Relaxed structures from a DFT study of a neutral Y atom on Al's site in clean AlN(0001)-2×2 with Al adatoms

They can include metastable forms, forms that only their symmetry keeps from distorting, and reference structures, such as a clean host or a free molecule. Many lattices were held, and may come from another functional. Learned potentials proposed many of the starting structures, and made any amorphous part.

A slab (62 Al, 3 B, 9 F, 9 H, 60 N and 1 Y atoms), relaxed in r2SCAN+rVV10 with the first 45 atoms held:
144
Lattice="10.7519 0 0 -5.3759 9.3114 0 0 0 27.5" pbc="T T F"
F 0.502 0.077 6
F 2.504 1.078 6
F 7.746 1.948 6
F 5.878 3.181 6
F 7.88 4.182 6
F 2.37 5.052 6
F 0.502 6.285 6
F 2.504 7.286 6
F -3.006 8.156 6
B 1.792 0 6.457
B 7.168 3.104 6.457
B 1.792 6.208 6.457
H 7.168 0 6.987
H -0.896 1.552 6.987
H 4.48 1.552 6.987
H 1.792 3.104 6.987
H -0.896 4.656 6.987
H 4.48 4.656 6.987
H -3.584 6.208 6.987
H -0.896 7.76 6.987
H 4.48 7.76 6.987
N 1.792 0 7.997
N 7.168 0 7.997
N -0.896 1.552 7.997
N 4.48 1.552 7.997
N 1.792 3.104 7.997
N 7.168 3.104 7.997
N -0.896 4.656 7.997
N 4.48 4.656 7.997
N -3.584 6.208 7.997
N 1.792 6.208 7.997
N -0.896 7.76 7.997
N 4.48 7.76 7.997
Al 3.584 0 8.585
Al 8.96 0 8.585
Al 0.896 1.552 8.585
Al 6.272 1.552 8.585
Al -1.792 3.104 8.585
Al 3.584 3.104 8.585
Al 0.896 4.656 8.585
Al 6.272 4.656 8.585
Al -1.792 6.208 8.585
Al 3.584 6.208 8.585
Al -4.48 7.76 8.585
Al 0.896 7.76 8.585
N 3.591 -0.001 10.471
N 8.96 0 10.465
N 6.269 1.545 10.471
N 0.892 1.558 10.468
N -1.784 3.104 10.471
N 3.584 3.105 10.464
N 0.892 4.65 10.471
N 6.268 4.663 10.468
N -1.792 6.208 10.464
N 3.591 6.208 10.471
N 0.892 7.766 10.468
N 6.268 7.752 10.472
Al 1.79 0.002 11.076
Al -0.893 1.554 11.094
Al 4.481 1.55 11.091
Al 1.789 3.102 11.093
Al 7.167 3.106 11.075
Al -0.895 4.655 11.094
Al 4.483 4.658 11.093
Al 1.791 6.21 11.076
Al 7.165 6.206 11.094
Al -0.893 7.761 11.093
Al 4.481 7.758 11.094
Al 1.789 9.309 11.093
N 1.789 0.003 12.963
N -0.893 1.551 12.974
N 4.479 1.553 12.967
N 1.79 3.1 12.973
N 7.167 3.109 12.962
N -0.897 4.657 12.974
N 4.484 4.656 12.973
N 1.79 6.211 12.964
N 7.167 6.204 12.973
N -0.892 7.758 12.972
N 4.48 7.761 12.975
N 1.792 9.307 12.973
Al 8.958 0.002 13.588
Al 0.897 1.551 13.601
Al 6.274 1.554 13.577
Al 3.583 3.105 13.582
Al 8.957 3.102 13.581
Al 0.899 4.657 13.581
Al 6.273 4.654 13.601
Al -1.793 6.21 13.587
Al 3.581 6.206 13.582
Al -4.476 7.761 13.581
Al 0.897 7.758 13.601
Al -1.795 9.31 13.577
N 8.958 0.005 15.463
N 0.896 1.552 15.501
N 6.278 1.553 15.45
N 3.582 3.108 15.453
N 8.957 3.099 15.46
N 0.902 4.657 15.459
N 6.272 4.655 15.501
N -1.795 6.212 15.463
N 3.58 6.204 15.46
N -4.474 7.759 15.46
N 0.896 7.76 15.501
N -1.795 9.307 15.45
Al 7.173 0.02 16.089
Al 4.48 1.552 16.066
Al 9.84 1.552 16.091
Al 1.805 3.119 16.088
Al 7.174 3.084 16.09
Al -0.895 4.656 16.066
Al 4.461 4.652 16.089
Al -3.576 6.221 16.092
Al 1.8 6.194 16.091
Al -0.915 7.765 16.089
Al 4.48 7.759 16.066
Al -3.57 9.297 16.089
N 4.48 1.552 17.894
N -0.896 4.656 17.907
N 4.48 7.76 17.907
N 7.172 0.018 17.985
N 9.843 1.552 17.996
N 1.804 3.117 17.983
N 7.173 3.087 17.986
N 4.463 4.652 17.985
N -3.578 6.219 17.996
N 1.798 6.197 17.997
N -0.914 7.765 17.984
N -3.572 9.299 17.985
Al 0.905 1.553 18.42
Al 6.267 4.648 18.421
Al 0.891 7.768 18.422
Al -1.776 6.197 18.65
Al 3.585 9.293 18.65
Al 3.613 0.052 18.697
Al 6.212 1.552 18.699
Al -1.79 3.123 18.65
Al 3.614 3.053 18.696
Al 0.879 4.648 18.651
Al 3.599 6.219 18.651
Al 6.254 7.768 18.651
Al -0.894 4.656 20.468
Al 4.479 7.76 20.468
Y 4.477 1.552 21.115

A slab (62 Al, 3 B, 9 F, 9 H, 60 N and 1 Y atoms), relaxed in r2SCAN+rVV10 with the first 45 atoms held:
144
Lattice="10.7519 0 0 -5.3759 9.3114 0 0 0 27.5" pbc="T T F"
F 0.502 0.077 6
F 2.504 1.078 6
F 7.746 1.948 6
F 5.878 3.181 6
F 7.88 4.182 6
F 2.37 5.052 6
F 0.502 6.285 6
F 2.504 7.286 6
F -3.006 8.156 6
B 1.792 0 6.457
B 7.168 3.104 6.457
B 1.792 6.208 6.457
H 7.168 0 6.987
H -0.896 1.552 6.987
H 4.48 1.552 6.987
H 1.792 3.104 6.987
H -0.896 4.656 6.987
H 4.48 4.656 6.987
H -3.584 6.208 6.987
H -0.896 7.76 6.987
H 4.48 7.76 6.987
N 1.792 0 7.997
N 7.168 0 7.997
N -0.896 1.552 7.997
N 4.48 1.552 7.997
N 1.792 3.104 7.997
N 7.168 3.104 7.997
N -0.896 4.656 7.997
N 4.48 4.656 7.997
N -3.584 6.208 7.997
N 1.792 6.208 7.997
N -0.896 7.76 7.997
N 4.48 7.76 7.997
Al 3.584 0 8.585
Al 8.96 0 8.585
Al 0.896 1.552 8.585
Al 6.272 1.552 8.585
Al -1.792 3.104 8.585
Al 3.584 3.104 8.585
Al 0.896 4.656 8.585
Al 6.272 4.656 8.585
Al -1.792 6.208 8.585
Al 3.584 6.208 8.585
Al -4.48 7.76 8.585
Al 0.896 7.76 8.585
N 3.591 0.003 10.471
N 8.961 0 10.465
N 6.267 1.547 10.47
N 0.894 1.561 10.47
N -1.785 3.104 10.471
N 3.583 3.106 10.467
N 0.895 4.647 10.47
N 6.264 4.662 10.47
N -1.792 6.207 10.464
N 3.592 6.204 10.47
N 0.893 7.765 10.467
N 6.269 7.754 10.472
Al 1.791 0.005 11.076
Al 7.163 0 11.087
Al -0.89 1.554 11.09
Al 4.479 1.554 11.096
Al 1.792 3.104 11.103
Al 7.165 3.107 11.075
Al -0.889 4.653 11.091
Al 4.48 4.656 11.103
Al 1.793 6.206 11.076
Al 7.163 6.204 11.09
Al -0.894 7.764 11.087
Al 4.479 7.753 11.091
N 1.789 0.008 12.964
N 7.165 0.001 12.962
N -0.889 1.552 12.968
N 4.476 1.559 12.975
N 1.796 3.104 12.988
N 7.162 3.111 12.964
N -0.885 4.655 12.969
N 4.478 4.653 12.988
N 1.793 6.207 12.961
N 7.164 6.202 12.968
N -0.895 7.763 12.962
N 4.475 7.75 12.969
Al 3.584 0.003 13.579
Al 0.898 1.556 13.606
Al 6.27 1.554 13.579
Al 3.584 3.104 13.616
Al 8.958 3.105 13.565
Al 0.907 4.662 13.603
Al 6.268 4.656 13.606
Al -1.789 6.208 13.562
Al 3.573 6.202 13.603
Al -4.48 7.762 13.565
Al 0.899 7.755 13.581
Al 3.583 9.31 13.563
N 8.953 3.103 15.44
N -1.789 6.204 15.426
N -4.476 7.765 15.44
N 3.586 9.308 15.426
N 3.584 0 15.456
N 0.892 1.559 15.512
N 6.273 1.553 15.456
N 3.585 3.104 15.505
N 0.912 4.667 15.487
N 6.269 4.663 15.512
N 3.567 6.2 15.487
N 0.897 7.759 15.457
Al 4.486 1.543 16.105
Al 9.816 1.548 16.055
Al 1.802 3.126 16.136
Al 7.177 3.088 16.065
Al -0.896 4.656 16.052
Al 4.457 4.659 16.136
Al -3.56 6.241 16.055
Al 1.777 6.235 16.149
Al -0.893 7.748 16.06
Al 4.48 7.76 16.053
Al -3.574 9.296 16.065
Al 1.802 9.304 16.06
N 7.215 0.011 17.915
N -0.916 4.65 17.892
N -0.927 7.725 17.915
N 4.497 7.775 17.892
N 4.525 1.476 17.961
N 9.786 1.545 17.952
N 1.706 3.103 18.034
N 7.175 3.108 17.974
N 4.525 4.731 18.034
N -3.542 6.266 17.952
N -3.59 9.308 17.974
N 1.757 6.27 18.053
Al 0.818 1.529 18.341
Al 6.332 4.713 18.341
Al 6.317 1.521 18.576
Al -1.783 3.123 18.645
Al 0.836 4.71 18.648
Al -1.76 6.2 18.616
Al 3.568 6.288 18.648
Al 6.253 7.762 18.645
Al -1.786 9.258 18.576
Al 3.575 9.281 18.616
Al 0.811 7.908 18.719
Y 3.604 3.072 19.252
Al -0.945 4.659 20.475
Al 4.503 7.804 20.475
Al 5.038 0.587 20.573

A slab (62 Al, 3 B, 9 F, 9 H, 60 N and 1 Y atoms), relaxed in r2SCAN+rVV10 with the first 45 atoms held:
144
Lattice="10.7519 0 0 -5.3759 9.3114 0 0 0 27.5" pbc="T T F"
F 0.502 0.077 6
F 2.504 1.078 6
F 7.746 1.948 6
F 5.878 3.181 6
F 7.88 4.182 6
F 2.37 5.052 6
F 0.502 6.285 6
F 2.504 7.286 6
F -3.006 8.156 6
B 1.792 0 6.457
B 7.168 3.104 6.457
B 1.792 6.208 6.457
H 7.168 0 6.987
H -0.896 1.552 6.987
H 4.48 1.552 6.987
H 1.792 3.104 6.987
H -0.896 4.656 6.987
H 4.48 4.656 6.987
H -3.584 6.208 6.987
H -0.896 7.76 6.987
H 4.48 7.76 6.987
N 1.792 0 7.997
N 7.168 0 7.997
N -0.896 1.552 7.997
N 4.48 1.552 7.997
N 1.792 3.104 7.997
N 7.168 3.104 7.997
N -0.896 4.656 7.997
N 4.48 4.656 7.997
N -3.584 6.208 7.997
N 1.792 6.208 7.997
N -0.896 7.76 7.997
N 4.48 7.76 7.997
Al 3.584 0 8.585
Al 8.96 0 8.585
Al 0.896 1.552 8.585
Al 6.272 1.552 8.585
Al -1.792 3.104 8.585
Al 3.584 3.104 8.585
Al 0.896 4.656 8.585
Al 6.272 4.656 8.585
Al -1.792 6.208 8.585
Al 3.584 6.208 8.585
Al -4.48 7.76 8.585
Al 0.896 7.76 8.585
N 3.591 0 10.471
N 8.96 0 10.464
N 6.268 1.545 10.472
N 0.892 1.559 10.466
N -1.784 3.104 10.47
N 3.584 3.104 10.464
N 0.892 4.649 10.47
N 6.268 4.663 10.469
N -1.792 6.208 10.465
N 3.592 6.208 10.472
N 0.892 7.766 10.468
N 6.269 7.753 10.471
Al 1.79 0.003 11.076
Al -0.892 1.554 11.093
Al 4.479 1.551 11.094
Al 1.789 3.101 11.093
Al 7.168 3.106 11.074
Al -0.894 4.653 11.094
Al 4.482 4.657 11.093
Al 1.791 6.209 11.075
Al 7.164 6.207 11.093
Al -0.894 7.762 11.093
Al 4.482 7.76 11.094
Al 1.79 9.31 11.093
N 1.79 0.005 12.961
N -0.891 1.551 12.97
N 4.476 1.554 12.974
N 1.791 3.1 12.97
N 7.168 3.108 12.963
N -0.895 4.655 12.974
N 4.483 4.654 12.973
N 1.79 6.211 12.963
N 7.167 6.206 12.972
N -0.893 7.76 12.973
N 4.481 7.764 12.974
N 1.792 9.308 12.973
Al 8.962 0.008 13.589
Al 0.897 1.551 13.608
Al 6.274 1.554 13.572
Al 3.577 3.107 13.589
Al 8.961 3.097 13.583
Al 0.903 4.653 13.583
Al 6.273 4.655 13.596
Al -1.792 6.209 13.578
Al 3.583 6.208 13.573
Al -4.473 7.766 13.583
Al 0.897 7.759 13.596
Al -1.801 9.31 13.583
N 8.959 0.012 15.462
N 0.898 1.553 15.494
N 6.274 1.554 15.451
N 3.578 3.112 15.463
N 8.958 3.095 15.46
N 0.908 4.654 15.459
N 6.274 4.656 15.498
N -1.791 6.21 15.453
N 3.584 6.208 15.451
N -4.468 7.764 15.46
N 0.898 7.76 15.497
N -1.799 9.306 15.46
Al 4.473 1.553 16.044
Al -0.89 4.65 16.044
Al 4.485 7.767 16.044
Al 1.789 0.007 16.135
Al 7.176 0.021 16.077
Al -0.887 1.554 16.135
Al 1.79 3.099 16.135
Al 7.176 3.085 16.078
Al 4.461 4.661 16.077
Al -3.569 6.224 16.077
Al 1.807 6.193 16.078
Al -0.915 7.757 16.076
N 4.471 1.554 17.884
N -0.889 4.648 17.883
N 4.487 7.77 17.884
N 7.142 0.018 17.987
N 9.759 1.554 17.995
N 7.142 3.089 17.989
N 1.843 3.191 17.995
N 4.482 4.69 17.989
N -3.555 6.193 17.987
N 1.822 6.225 17.989
N -0.894 7.729 17.987
N -3.533 9.227 17.995
Al 6.274 4.657 18.415
Al 0.898 7.761 18.414
Al 3.607 3.115 18.591
Al 8.943 3.12 18.592
Al 0.895 4.681 18.593
Al -1.761 6.158 18.649
Al 6.271 7.737 18.592
Al -1.768 9.304 18.592
Al 3.567 9.299 18.591
Al 6.214 1.553 18.651
Al 3.616 6.261 18.65
Y 0.898 1.553 19.307
Al 4.395 1.554 20.439
Al -0.851 4.583 20.439
Al 4.525 7.837 20.439

A slab (62 Al, 3 B, 9 F, 9 H, 60 N and 1 Y atoms), relaxed in r2SCAN+rVV10 with the first 45 atoms held:
144
Lattice="10.7519 0 0 -5.3759 9.3114 0 0 0 27.5" pbc="T T F"
F 0.502 0.077 6
F 2.504 1.078 6
F 7.746 1.948 6
F 5.878 3.181 6
F 7.88 4.182 6
F 2.37 5.052 6
F 0.502 6.285 6
F 2.504 7.286 6
F -3.006 8.156 6
B 1.792 0 6.457
B 7.168 3.104 6.457
B 1.792 6.208 6.457
H 7.168 0 6.987
H -0.896 1.552 6.987
H 4.48 1.552 6.987
H 1.792 3.104 6.987
H -0.896 4.656 6.987
H 4.48 4.656 6.987
H -3.584 6.208 6.987
H -0.896 7.76 6.987
H 4.48 7.76 6.987
N 1.792 0 7.997
N 7.168 0 7.997
N -0.896 1.552 7.997
N 4.48 1.552 7.997
N 1.792 3.104 7.997
N 7.168 3.104 7.997
N -0.896 4.656 7.997
N 4.48 4.656 7.997
N -3.584 6.208 7.997
N 1.792 6.208 7.997
N -0.896 7.76 7.997
N 4.48 7.76 7.997
Al 3.584 0 8.585
Al 8.96 0 8.585
Al 0.896 1.552 8.585
Al 6.272 1.552 8.585
Al -1.792 3.104 8.585
Al 3.584 3.104 8.585
Al 0.896 4.656 8.585
Al 6.272 4.656 8.585
Al -1.792 6.208 8.585
Al 3.584 6.208 8.585
Al -4.48 7.76 8.585
Al 0.896 7.76 8.585
N 3.593 0.004 10.482
N 8.962 0.002 10.462
N 6.265 1.546 10.482
N 0.889 1.559 10.463
N -1.782 3.103 10.468
N 3.585 3.102 10.475
N 0.892 4.652 10.468
N 6.269 4.665 10.463
N -1.794 6.207 10.461
N 3.589 6.21 10.468
N 0.893 7.764 10.463
N 6.268 7.75 10.468
Al 1.782 0.002 11.07
Al -0.894 1.554 11.096
Al 4.48 1.551 11.125
Al 1.781 3.103 11.087
Al 7.171 3.113 11.069
Al -0.895 4.655 11.092
Al 4.486 4.665 11.087
Al 1.791 6.209 11.079
Al 7.165 6.207 11.096
Al -0.89 7.754 11.087
Al 4.481 7.758 11.093
Al 1.793 9.303 11.088
N 7.179 3.125 12.949
N 1.768 0.001 12.95
N -0.893 1.551 12.979
N 4.479 1.554 13.045
N 1.77 3.104 12.96
N -0.897 4.658 12.968
N 4.491 4.675 12.96
N 1.79 6.212 12.969
N 7.167 6.204 12.978
N -0.884 7.739 12.96
N 4.479 7.761 12.968
N 1.804 9.291 12.96
Al 8.967 -0.001 13.591
Al 0.899 1.551 13.607
Al 6.334 1.554 13.561
Al -1.786 3.106 13.586
Al 3.553 3.158 13.567
Al 0.891 4.664 13.586
Al 6.272 4.653 13.606
Al -1.795 6.201 13.591
Al 3.58 6.216 13.587
Al 0.896 7.76 13.606
Al 6.268 7.755 13.586
Al -1.825 9.26 13.561
N 6.535 1.554 15.399
N 3.453 3.332 15.403
N -1.924 9.085 15.399
N 0.918 1.553 15.522
N -1.744 3.11 15.465
N 6.261 4.637 15.521
N 0.867 4.697 15.465
N -1.812 6.164 15.467
N 3.563 6.253 15.465
N 6.243 7.721 15.465
N 0.885 7.779 15.521
N 3.632 9.307 15.467
Al 7.249 0.003 16.108
Y 4.481 1.552 16.12
Al 9.854 1.553 16.099
Al 7.249 3.104 16.109
Al 1.752 3.176 16.109
Al -0.896 4.656 16.08
Al 4.438 4.727 16.109
Al -3.584 6.21 16.099
Al 1.793 6.207 16.101
Al -0.938 7.691 16.108
Al 4.48 7.76 16.081
Al -3.624 9.241 16.109
N -0.897 4.657 17.913
N 4.479 7.761 17.913
N 7.175 0.02 18.023
N 9.842 1.554 18.004
N 1.802 3.122 18.024
N 7.176 3.088 18.023
N 4.461 4.657 18.024
N -3.578 6.221 18.003
N 1.798 6.197 18.006
N -0.916 7.763 18.023
N -3.574 9.297 18.024
N 4.479 1.554 18.245
Al 0.894 1.553 18.445
Al 6.273 4.659 18.446
Al 0.896 7.76 18.444
Al -1.768 3.13 18.687
Al 0.86 4.666 18.689
Al -1.783 6.175 18.687
Al 3.593 6.244 18.689
Al 6.237 7.752 18.687
Al 3.607 9.288 18.687
Al 6.305 1.554 18.813
Al 3.567 3.135 18.811
Al -1.81 9.285 18.813
Al -0.9 4.657 20.507
Al 4.48 7.763 20.507
Al 4.479 1.554 20.59

A slab (62 Al, 3 B, 9 F, 9 H, 60 N and 1 Y atoms), relaxed in r2SCAN+rVV10 with the first 45 atoms held:
144
Lattice="10.7519 0 0 -5.3759 9.3114 0 0 0 27.5" pbc="T T F"
F 0.502 0.077 6
F 2.504 1.078 6
F 7.746 1.948 6
F 5.878 3.181 6
F 7.88 4.182 6
F 2.37 5.052 6
F 0.502 6.285 6
F 2.504 7.286 6
F -3.006 8.156 6
B 1.792 0 6.457
B 7.168 3.104 6.457
B 1.792 6.208 6.457
H 7.168 0 6.987
H -0.896 1.552 6.987
H 4.48 1.552 6.987
H 1.792 3.104 6.987
H -0.896 4.656 6.987
H 4.48 4.656 6.987
H -3.584 6.208 6.987
H -0.896 7.76 6.987
H 4.48 7.76 6.987
N 1.792 0 7.997
N 7.168 0 7.997
N -0.896 1.552 7.997
N 4.48 1.552 7.997
N 1.792 3.104 7.997
N 7.168 3.104 7.997
N -0.896 4.656 7.997
N 4.48 4.656 7.997
N -3.584 6.208 7.997
N 1.792 6.208 7.997
N -0.896 7.76 7.997
N 4.48 7.76 7.997
Al 3.584 0 8.585
Al 8.96 0 8.585
Al 0.896 1.552 8.585
Al 6.272 1.552 8.585
Al -1.792 3.104 8.585
Al 3.584 3.104 8.585
Al 0.896 4.656 8.585
Al 6.272 4.656 8.585
Al -1.792 6.208 8.585
Al 3.584 6.208 8.585
Al -4.48 7.76 8.585
Al 0.896 7.76 8.585
N 6.271 1.546 10.47
N 0.894 1.561 10.474
N -1.786 3.104 10.467
N 3.583 3.105 10.47
N 0.894 4.648 10.477
N 6.27 4.662 10.467
N -1.793 6.21 10.463
N 3.593 6.21 10.467
N 0.89 7.768 10.467
N 6.267 7.752 10.471
N -1.784 9.31 10.468
N 3.584 9.31 10.464
Al 4.484 1.547 11.09
Al -0.897 1.554 11.09
Al 1.79 3.103 11.112
Al 7.168 3.106 11.077
Al -0.9 4.655 11.089
Al 4.485 4.663 11.09
Al 1.794 6.214 11.072
Al 7.165 6.206 11.094
Al -0.894 7.761 11.096
Al 4.48 7.757 11.098
Al -3.583 9.31 11.072
Al 1.789 9.309 11.093
N 4.487 1.542 12.964
N 9.848 1.551 12.964
N 1.793 3.104 13.011
N 7.167 3.108 12.969
N -0.911 4.659 12.964
N 4.491 4.668 12.964
N 1.798 6.225 12.954
N 7.166 6.204 12.972
N -0.893 7.759 12.979
N 4.478 7.759 12.981
N -3.581 9.305 12.955
N 1.791 9.308 12.972
Al 3.578 0.002 13.585
Al 8.956 0.001 13.586
Al 0.883 1.528 13.593
Al 6.279 1.552 13.582
Al -1.791 3.102 13.585
Al 3.616 3.108 13.576
Al 0.883 4.687 13.571
Al 6.275 4.656 13.602
Al -1.797 6.213 13.588
Al 3.578 6.201 13.591
Al -4.476 7.759 13.581
Al 0.897 7.761 13.602
N 3.783 3.112 15.415
N 0.803 4.834 15.41
N 3.572 0.01 15.473
N 0.807 1.397 15.453
N 6.317 1.542 15.463
N -1.778 3.099 15.473
N 6.308 4.662 15.507
N -1.824 6.241 15.466
N 3.57 6.185 15.486
N 6.266 7.731 15.461
N 0.884 7.793 15.506
N 3.562 9.292 15.463
Al 7.179 0.009 16.089
Al 4.536 1.543 16.071
Al 9.817 1.514 16.104
Al 7.19 3.088 16.09
Al -0.931 4.7 16.071
Al 4.524 4.661 16.113
Al -3.583 6.223 16.091
Al 1.774 6.248 16.113
Al -0.92 7.771 16.09
Al 4.476 7.751 16.057
Al -3.598 9.258 16.105
Y 1.805 3.13 16.346
N 4.455 1.57 17.923
N -0.866 4.642 17.923
N 4.478 7.755 17.897
N 9.845 1.553 18.017
N 7.177 3.081 17.992
N 7.157 6.213 17.984
N -0.919 7.756 17.991
N -3.577 9.301 18.018
N 1.803 9.305 17.982
N 4.45 4.628 18.053
N 1.784 6.167 18.052
Al 6.283 4.641 18.474
Al 0.879 7.762 18.476
Al 6.259 1.532 18.649
N 1.765 3.055 18.606
Al -1.801 6.186 18.648
Al 6.247 7.748 18.646
Al 3.588 9.284 18.644
Al 3.604 0.024 18.657
Al 0.831 1.438 18.747
Al -1.78 3.133 18.657
Al 3.602 6.238 18.661
Al 3.655 3.048 18.917
Al 0.814 4.689 18.918
Al 4.64 1.395 20.55
Al -1.111 4.717 20.55
Al 4.511 7.816 20.48

A slab (62 Al, 3 B, 9 F, 9 H, 60 N and 1 Y atoms), relaxed in r2SCAN+rVV10 with the first 45 atoms held:
144
Lattice="10.7519 0 0 -5.3759 9.3114 0 0 0 27.5" pbc="T T F"
F 0.502 0.077 6
F 2.504 1.078 6
F 7.746 1.948 6
F 5.878 3.181 6
F 7.88 4.182 6
F 2.37 5.052 6
F 0.502 6.285 6
F 2.504 7.286 6
F -3.006 8.156 6
B 1.792 0 6.457
B 7.168 3.104 6.457
B 1.792 6.208 6.457
H 7.168 0 6.987
H -0.896 1.552 6.987
H 4.48 1.552 6.987
H 1.792 3.104 6.987
H -0.896 4.656 6.987
H 4.48 4.656 6.987
H -3.584 6.208 6.987
H -0.896 7.76 6.987
H 4.48 7.76 6.987
N 1.792 0 7.997
N 7.168 0 7.997
N -0.896 1.552 7.997
N 4.48 1.552 7.997
N 1.792 3.104 7.997
N 7.168 3.104 7.997
N -0.896 4.656 7.997
N 4.48 4.656 7.997
N -3.584 6.208 7.997
N 1.792 6.208 7.997
N -0.896 7.76 7.997
N 4.48 7.76 7.997
Al 3.584 0 8.585
Al 8.96 0 8.585
Al 0.896 1.552 8.585
Al 6.272 1.552 8.585
Al -1.792 3.104 8.585
Al 3.584 3.104 8.585
Al 0.896 4.656 8.585
Al 6.272 4.656 8.585
Al -1.792 6.208 8.585
Al 3.584 6.208 8.585
Al -4.48 7.76 8.585
Al 0.896 7.76 8.585
N 8.96 0 10.464
N 0.877 1.542 10.457
N 6.29 1.541 10.46
N -1.785 3.104 10.478
N 3.584 3.104 10.521
N 0.878 4.666 10.46
N 6.289 4.667 10.457
N -1.792 6.208 10.464
N 3.584 6.228 10.46
N 0.892 7.765 10.475
N 6.268 7.753 10.479
N -1.792 9.29 10.46
Al 1.791 0.003 11.083
Al 4.511 1.497 11.069
Al 9.847 1.551 11.103
Al 1.728 3.102 11.069
Al 7.165 3.106 11.082
Al -0.906 4.657 11.103
Al 4.513 4.711 11.069
Al -3.579 6.214 11.103
Al 1.792 6.208 11.083
Al -0.89 7.75 11.103
Al 4.484 7.769 11.104
Al 1.797 9.301 11.103
N 4.608 1.329 12.906
N 1.53 3.1 12.906
N 4.614 4.88 12.906
N 1.802 0.023 12.983
N 9.807 1.541 12.986
N 7.143 3.107 12.983
N -0.948 4.666 12.989
N -3.55 6.244 12.986
N 1.802 6.19 12.984
N -0.874 7.709 12.987
N 4.497 7.81 12.989
N 1.825 9.267 12.988
Al 8.958 0.002 13.615
Al 0.826 1.537 13.617
Al 6.322 1.499 13.598
Y 3.582 3.108 13.594
Al 8.939 3.101 13.599
Al 0.829 4.67 13.601
Al 6.32 4.709 13.617
Al -1.793 6.21 13.615
Al 3.605 6.272 13.601
Al 0.906 7.741 13.619
Al -4.467 7.777 13.599
Al -1.771 9.242 13.598
N 8.957 0.007 15.492
N 6.273 1.547 15.488
N 0.895 1.559 15.532
N 8.948 3.098 15.482
N 0.903 4.647 15.492
N 6.266 4.66 15.532
N -1.796 6.214 15.493
N 3.588 6.198 15.492
N -4.469 7.767 15.482
N 0.901 7.751 15.529
N -1.788 9.308 15.488
N 3.578 3.114 15.763
Al 7.178 0.008 16.128
Al 9.835 1.555 16.127
Al 7.168 3.089 16.125
Al -0.903 4.653 16.092
Al -3.576 6.227 16.127
Al 1.805 6.185 16.131
Al -0.907 7.755 16.128
Al 4.486 7.764 16.092
Al -3.571 9.304 16.126
Al 4.495 1.526 16.174
Al 1.769 3.118 16.218
Al 4.48 4.683 16.218
N -0.897 4.651 17.925
N 4.484 7.758 17.925
N 7.181 0.003 18.027
N 4.5 1.518 17.996
N 9.837 1.552 18.024
N 7.173 3.083 18.03
N -3.575 6.224 18.024
N 1.806 6.183 18.043
N -0.904 7.75 18.028
N -3.568 9.296 18.03
N 1.771 3.103 18.117
N 4.492 4.674 18.117
Al 0.879 1.523 18.527
Al 6.306 4.656 18.527
Al 0.9 7.753 18.486
Al 6.265 1.536 18.731
Al -1.778 3.128 18.688
Al 3.606 3.066 18.705
Al 0.847 4.661 18.732
Al -1.779 6.179 18.688
Al 3.604 6.252 18.732
Al 6.244 7.759 18.689
Al -1.774 9.31 18.732
Al 3.602 9.286 18.687
Al 4.492 1.532 20.54
Al -0.946 4.663 20.524
Al 4.496 7.807 20.524
